atomic hydrogen adsorbed on ruthenium (0001) with CH preadsorbed at 9.8 per nm², 1.02 nm² cell by RPBE//rev-vdW-DF2 (remark: the same calculation in rev-vdW-DF2 missed its lab check on clean surfaces) => formation energy relative to H2(g) -0.36 eV, weakening of adsorption relative to the clean surface (positive if weaker) 0.11 eV
F_O defect in a-In-Ga-O (In/Ga = 1/1), at an O site originally bonded to Ga at 1.88 Å, Ga at 1.90 Å, In at 2.18 Å, Fermi level at the conduction band minimum, against ½F2 and ½O2 by HISS (remark: a learned potential made the glass; not checked against measurements; one site in one model; may include the glass's own relaxation) => formation energy at charge +1 -0.05 eV, formation energy at charge -1 0.82 eV
Rh(211) with adsorbed NBN by r2SCAN+rVV10//rev-vdW-DF2 (remark: the same calculation in rev-vdW-DF2 missed its lab check; the slab's lower magnetic state isn't used) => formation energy (gas-phase references: NH3, BH3, H2) -1.18 eV
cyclo[CH2CH2CH2CH2CH] adsorbed on Si-terminated IrSi(011) (axes b < a < c) by RPBE//rev-vdW-DF2 (remark: the same calculation in rev-vdW-DF2 missed its lab check) => formation energy (reference species: CH4(g), H2(g)) 4.46 eV
interstitial O in amorphous In-Ga-Zn-O with an In:Ga:Zn atomic ratio of 2:1:1, at a site where it rests at charge 0 as a peroxide ion, with O bonded to Zn at 2.06 Å, In at 2.18 Å, In at 2.40 Å, and O bonded to In at 2.16 Å, In at 2.19 Å, Zn at 2.28 Å, Fermi level at the conduction band minimum, against ½O2 by HSE06 (relaxed in HSE06) (remark: a learned potential made the glass; not checked against measurements, and a related check on crystals missed; one site in one model) => formation energy at charge 0 0.99 eV, formation energy at charge -1 0.46 eV, formation energy at charge -2 -0.67 eV
peroxide defect formed by hole self-trapping (charge state +2) in a-Ga2O3, on atoms within a few Å of an O site at the top of the valence band, originally bonded to Ga at 1.78 Å, Ga at 1.78 Å, Fermi level at the conduction band minimum, against the perfect film by HSE06 hybrid DFT (remark: a learned potential made the glass; not checked against measurements, and a related check on crystals missed; one site in one model) => formation energy at charge +2 5.33 eV
Ti(NH3) adsorbed on the N/Ti-terminated TiN(100) surface by optB88-vdW//rev-vdW-DF2 (remark: the same calculation in rev-vdW-DF2 missed its lab check) => formation energy from bulk Ti and gaseous NH3 0.95 eV
CH3C(C)C(CH2)CH2 surface species on a RuAl(100) slab with aluminum termination by r2SCAN+rVV10//rev-vdW-DF2 (remark: the same calculation in rev-vdW-DF2 missed its lab check) => formation energy (reference species: CH4(g), H2(g)) 6.95 eV
one added water molecule (whole or as two hydroxyls) in amorphous In-Zn oxide (In:Zn = 1:3), at a site beside a void where it rests at charge 0 as two hydroxyls, with O bonded to Zn at 1.96 Å, Zn at 2.08 Å, Zn at 2.48 Å, and O bonded to Zn at 2.07 Å, In at 2.16 Å, Zn at 2.37 Å, Fermi level at the conduction band minimum, against water vapour by r2SCAN meta-GGA (remark: a learned potential made the glass; not checked against measurements, and a related check on crystals missed; without dispersion; one site in one model) => formation energy at charge 0 -1.02 eV
SiHOH surface species on a Mo5Si3(110) slab with silicon termination by RPBE//rev-vdW-DF2 (remark: the same calculation in rev-vdW-DF2 missed its lab check) => formation energy (gas-phase references: H2O, SiH4, H2) -1.01 eV
isolated surface vacancy on fcc-Al(311), ideal cut by r2SCAN meta-GGA (remark: not checked against measurements) => energy of formation relative to the bulk 0.19 eV
CH3C(O)CC(CH3)O adsorbed on Ir(211) by rev-vdW-DF2 (remark: this method missed its lab check) => formation energy (gas-phase references: CH4, H2O, H2) 3.57 eV
Co(Me-amd) adsorbed on Co(0001), Me-amd: N,N'-dimethylacetamidinate by rev-vdW-DF2 (remark: this method missed its lab check) => E_form using solid Co and CH4, NH3 and H2 gases as references 4.17 eV
oxygen vacancy near the a-HfO2/a-InGa3Zn2O8 interface, 1.7 Å into the amorphous InGa3Zn2O8 from interface 2, at a site bonded to 2 Ga + 1 In + 1 Zn, Fermi level at the VBM of amorphous InGa3Zn2O8, against O2 molecules by HISS (remark: one site in one model; not converged with the cell's size; not checked against measurements) => formation energy of the defect with charge q = +1 1.08 eV
CH2C surface species on a CoSi2(111) slab with silicon termination by RPBE//rev-vdW-DF2 (remark: the same calculation in rev-vdW-DF2 missed its lab check) => formation energy (reference species: CH4(g), H2(g)) 3.32 eV
CH3CH/RhSi(011) (MnP-type, Si-terminated, axes b < a < c) by r2SCAN+rVV10//rev-vdW-DF2 (remark: the same calculation in rev-vdW-DF2 missed its lab check) => formation energy (reference species: CH4(g), H2(g)) 1.55 eV